Calculated properties

bond-breaking step (CH3)3CNH2* → (CH3)3CNH* + hydrogen adatom on molybdenum (110) with a preadsorbed CH2CHCH2 density of 2.7 nm⁻², surface cell area 1.12 nm²
functional: optB88-vdW//rev-vdW-DF2
remark: the same calculation in rev-vdW-DF2 missed its lab check on clean surfaces' barriers; the barrier may be too high, as the path starts above the reactants' lowest state; any barrier to entering the layer is left out
apparent activation barrier, referenced to the gas-phase reactant: -0.16 eV

reaction Ru(EtCp)(dmpd)* → Ru(CH3C(CH2)CHC(CH2)CH2)(EtCp)* + H* on Ru(10-15) precovered with 1.2 dmpd per nm², 1.69 nm² cell, dmpd: 2,4-dimethylpentadienyl
functional: RPBE//rev-vdW-DF2
apparent activation barrier, referenced to the gas-phase reactant: 2.81 eV